- Al₅As₂GaP₄ in Cm, No. 8, C_{P} (site 1 of 4), with 25% carbon: r2SCAN lattice constant a 14.39 Å, lattice constant b 3.666 Å, unit-cell edge length c 9.194 Å, average distance from the dopant site to its 4 nearest neighbors 2.029 Å, change in average atomic volume -8.400 %
- Mo4S2Se5Te in Pm, neutral Se-on-S antisite (site 2 of 2), 24-atom cell: r²SCAN+D3(BJ) average nearest-neighbor outward relaxation at the defect site 0.025 Å, largest displacement of a host atom 0.033 Å
- Rh4Pt5 in I4/mmm, (100) surface, 8.2 Å film: r2SCAN ⟨d_NN⟩ 2.621 Å, height difference between the highest and lowest nuclei in the film 6.648 Å, minimum interatomic distance 2.560 Å
- As₃GeTe₄Y₈ in R3̄m, No. 166, Se_{Te} (site 1 of 2), site fraction 1/8: SOGGA11 (remark: doubtful: it includes the strain energy of another functional's geometry) energy of substitution -0.27 eV
- Sc₂Te in C2/m, No. 12, (100) surface, t_film = 15.0 Å: PBEsol WF 3.61 eV
- Pb₃S₅Sn₂ in C2/m, No. 12: r2SCAN ΔH_f -0.56 eV per atom
- Ca₂O₄Sn in Pbam, No. 55, Si_{Sn}, site fraction 1/4: HSE06 energy of substitution -1.97 eV
- ScCrO3 in Pnma, (001) surface, 10.0 Å film: HSE06 (remark: not the ground state) E_surf 1.81 J/m^2